Computed values

amorphous indium-zinc oxide (2:1 In:Zn), In atom (bonded to 5 O at 2.03 to 2.64 Å), defect-free quenched configuration #6
functional: LAK on r2SCAN geometries
remark: such values missed their lab check, which had only other elements; a learned potential made the glass
quadrupole coupling C_Q of ¹¹⁵In: -138 MHz

gaseous Fe(CO)4(NMe3), name: tetracarbonyl(trimethylamine)iron
functional: binary-encounter-Bethe (BEB) theory on G0W0 levels//ωB97X-D3(BJ)
remark: not checked against measurements
electron-impact ionization rate coefficient (Maxwellian electrons, kT = 2 eV): 8.8e-16 m³/s
electron-impact ionization rate coefficient (Maxwellian electrons, kT = 3 eV): 5.3e-15 m³/s
electron-impact ionization rate coefficient (Maxwellian electrons, kT = 5 eV): 3.1e-14 m³/s
electron-impact ionization rate coefficient (Maxwellian electrons, kT = 10 eV): 1.7e-13 m³/s

bare Al(111), ordered monolayer of the alkyne C20H38 (R-C≡CH → RCC* + ½ H2, R = octadecyl)
functional: optB88-vdW on rev-vdW-DF2 geometries
remark: this kind of calculation missed its lab check
packing density with the lowest energy per molecule (out of 3.63, 4.15 and 4.84): 4.15 molecules/nm²

amorphous indium-gallium oxide (2:1 In:Ga), O atom (neighbours Ga at 1.87 Å (which has 5 O), In at 2.19 Å (5 O), In at 2.19 Å (6 O)), sample 3, generated by quenching, no defect introduced, smeared by 1 eV, energy axis anchored to the peak position measured for ZnO
functional: r2SCAN with a full core hole
remark: such values missed their lab check; a learned potential made the glass
onset of the O K-edge absorption (where the cross-section reaches 0.25 Mb): 531.59 eV
centroid of the O K-edge absorption (over 528 to 548 eV): 538.22 eV
peak energy of the O K-edge absorption (1st of 3 peaks): 533.3 eV
peak energy of the O K-edge absorption (2nd of 3 peaks): 536.1 eV
peak energy of the O K-edge absorption (3rd of 3 peaks): 537.4 eV

SiTi in Pnma, no. 62, hydrogen-vacancy pair (H_i–v_Ti)
functional: RPBE + defect scattering theory
remark: not checked against measurements; only the initial slope, as a whole at.% may add far less
residual resistivity in the dilute limit (averaged over directions): 94.4 μΩ cm per at.%

reaction RhCp(CO)* → Rh(Cp)* + CO* on Rh(111)
functional: harmonic transition-state theory on RPBE//rev-vdW-DF2
remark: an adsorbate's ring lies on the surface, and has nearly left its metal
log10 of the forward rate constant in s⁻¹ (200 °C): 13.0
log10 of the forward rate constant in s⁻¹ (300 °C): 13.1
log10 of the forward rate constant in s⁻¹ (400 °C): 13.1

decomposition of adsorbed Ir(acac)3 to adsorbed Ir(acac)2 and adsorbed acetylacetonate on the iridium (111) surface precovered with 15.5 zinc atoms per square nanometer, 1.61 nm² cell, acac: acetylacetonate
functional: rev-vdW-DF2
remark: this method missed its lab check on clean surfaces' barriers
activation barrier from the adsorbed reactant: 2.06 eV
energy of the transition state relative to the gas-phase reactant: 1.55 eV

Si, chromium at an interstitial site, charge state +1, 5 unpaired electrons
functional: HSE06 (partly with r2SCAN force constants) + T-matrix
remark: not checked against measurements; leaves out scattering by the defect's spin or reorientation
lowest resonant phonon-scattering frequency (sharp or broad, from the scattering phase shifts): 6.8 THz

OZn in P63mc, no. 186, interstitial Na at the threading mixed (a+c) dislocation, slip vector 1/3⟨11-23⟩, slip plane (1-100), line sense [0001], minimum-energy core found, single defect in a cell 10.4 Å long along the line
functional: r²SCAN
remark: this method missed its lab check in Si; may not be converged with the cell's size
binding energy to the dislocation (positive if they attract, charge +1): 1.40 eV

Pd2Si in P-62m, no. 189, vacancy-assisted cobalt migration, on the Pd sublattice, in a pair with one Pd vacancy
functional: optB86b-vdW on r2SCAN geometries
remark: not checked against measurements; a lower path may be missing; activation energies built on it missed their lab check
migration barrier (within the (001) plane): 1.68 eV
upper bound on the migration barrier (in all three dimensions): 1.81 eV
top of the highest hop in which the guest moves (above the lowest guest-vacancy pair): 1.81 eV

Al/Ru-terminated RuAl(110) with one outermost Al atom replaced by Mo
functional: rev-vdW-DF2
remark: this method missed its lab check on pure metals
substitution energy (Mo taken from solid Mo, Al returned to solid Al): 1.07 eV
segregation energy (from the like site 4.2 Å deep, negative if this site is favored): 0.49 eV

amorphous gallium-zinc oxide (1:5 Ga:Zn), Zn atom (bonded to 4 O; to 5 O without the defect; 2.37 Å from the defect) at an O vacancy holding one H (charge -1; as H on metal; the missing O was bonded to 4 Zn; nearest metals Zn at 1.6 Å, Zn at 1.8 Å, Zn at 1.8 Å, Zn at 2.5 Å and Zn at 3.4 Å)
functional: LAK on r2SCAN geometries
remark: such values missed their lab check; a learned potential made the glass; metals trap two of the electrons, and in HSE06 such forms are almost never as stable as charge +1; the sign means little, as η is near 1
quadrupole coupling C_Q of ⁶⁷Zn: 20.1 MHz